First-principles data

Compound, Space group, System, Functional, μn at room temperature from AMSET [cm²/Vs], "n-type Seebeck coefficient S (10¹⁹ cm⁻³, 300 K, AMSET) [μV K⁻¹]", n-type PF_max at room temperature calculated with AMSET [μW/(cm K²)]
SrCaGe, Pnma, "temperature: 300, carriers: electrons, doping: 19", AMSET in r2SCAN with spin-orbit coupling, 113, -183, 11.1